First-principles data

When a-Ti0.50Ge0.50/Ge contact sample 1 with interstitial As in the film (site 1, neighbors: 3 Ti, 5 Ge) is calculated with PET-MAD (a learned potential, unrelaxed), the impurity segregation energy from the bulk is 0.26 eV. When a (10-11) grain boundary in Ru with interstitial C at site 3 and substitutional C at the tight site is calculated with PET-MAD (a learned potential, grain ang: 18, relaxed ang: 12), the mean segregation energy ΔE_seg per point defect is -0.537 eV, the specific grain-boundary energy is -0.908 J m-2 and the excess free volume is 1.00 angstrom. When a Σ5(310) grain boundary in Mo with C in hole 1 and C in hole 3 and C for its roomy atom and C for its tight atom is calculated with PET-MAD (a learned potential), the mean segregation energy ΔE_seg per point defect is -0.945 eV and the excess free volume is 1.47 angstrom. When the Mo Σ11(332) GB with O substituted at its most open site and S at its most compressed site is calculated with PET-MAD (a learned potential), the mean segregation energy ΔE_seg per point defect is -1.66 eV and the excess free volume is 1.35 angstrom. When As_Ge at the a-Ti0.50(Si,Ge)0.50/Si0.5Ge0.5 contact (plane 4, site 4, 2 Ge + 2 Si neighbours, sample 1) is calculated with PET-MAD (a learned potential, unrelaxed), the impurity segregation energy from the bulk is 0.0776 eV. When oxygen on Ir(111) at +6% strain is calculated with r2SCAN (our DFT code), the energy of adsorption of oxygen at 1/4 ML surface coverage is -2.30 eV, the work-function change Δφ at 1/4 monolayer is -0.078 eV and the perpendicular stretch frequency ν_⊥ of O adatoms at 1/4 ML is 375 1/cm. When a-Ti0.50Si0.50/Si interface model 14 with Sb_Si in plane 5 (site 4, 4 Si in the first shell) is calculated with r2SCAN meta-GGA, the volume expansion caused by the dopant is 7.57 Å³, the remaining energy difference once the dopant is removed is 0.00015 eV and the magnitude of the volume change remaining once the dopant is removed is 0.22 Å³. We ran PET-MAD (a learned potential) on the arsenic atom migrating along Si(III)-Si(III)-O at the interface of (001)-oriented silicon with SiO2 (model B, entry no. 1, Si-Si distance of 2.26 Å and Si-O-Si angle of 123 degrees) and found that its net energy change on hopping is 0.989 eV and its migration barrier is 3.97 eV. We ran PET-MAD (a learned potential) on S hopping along Si⁰-Si²⁺-CH2(for O) at a Si(111)/SiO2 interface, model C (entry 45: Si-Si 2.42 Å, Si-O-Si 139°) and found that its net energy change on hopping is 0.740 eV and its migration barrier is 3.22 eV. When the second structural variant of the Σ19(331) boundary in copper with oxygen segregated to interstitial position 1 is calculated with PET-MAD (a learned potential), the mean segregation energy ΔE_seg per point defect is -0.877 eV, the specific grain-boundary energy is 0.591 J m-2 and the excess free volume is 0.409 angstrom. When O adsorbed on monolayer Re on W/V(110) is calculated with PET-MAD (a learned potential), the energy of adsorption of oxygen at 1/4 ML surface coverage is -3.86 eV, the oxygen adsorption energy for the coverage step from 1/4 to 1/2 ML is -3.92 eV, the O adsorption energy (θ = 1/2 → 1 ML) is -3.24 eV and the perpendicular stretch frequency ν_⊥ of O adatoms at 1/4 ML is 537 1/cm. We ran HSE06 hybrid DFT on the interfacial Si hop via Si⁰-Si²⁺-NH (O → NH substitution) in Si(001)/SiO2 (model A, entry #19, 2.35 Å Si-Si bond, 139° Si-O-Si angle) and found that its formation energy with respect to the atom in crystalline silicon is 4.04 eV, its net energy change on hopping is -0.675 eV and its migration barrier is 1.16 eV. When In substituting for Si in the amorphous Ti0.50(Si,Ge)0.50 film of a contact to Si0.5Ge0.5 (sample 4, site 8, 6 Ti and 2 Si neighbors) is calculated with PET-MAD (a learned potential, unrelaxed), the impurity segregation energy from the bulk is 0.883 eV. When the a-Ti0.33Si0.67/Si interface (sample 4) with C in a cavity of the amorphous film (site 3, no adjacent atoms) is calculated with r2SCAN (VASP, relaxed), the impurity segregation energy from the bulk is -0.0516 eV, the change in n-type Schottky barrier height is -0.207 eV and the volume expansion caused by the dopant is 3.83 Å³. We ran PET-MAD (a learned potential) on Sb hopping along Si¹⁺-Si³⁺-O at a Si(111)/SiO2 interface, model A (entry 29: Si-Si 2.34 Å, Si-O-Si 136°) at -1.2% strain and found that its formation energy with respect to the atom in crystalline silicon is 3.29 eV and its net energy change on hopping is 0.0784 eV. We ran r2SCAN meta-GGA on Ga for Si in plane 3 (site 4, with 4 Si as neighbours) at a contact of amorphous Ti0.33Si0.67 on Si, sample 2 and found that its volume expansion caused by the dopant is -2.25 Å³, its remaining energy difference once the dopant is removed is -9e-05 eV and its magnitude of the volume change remaining once the dopant is removed is 0.40 Å³.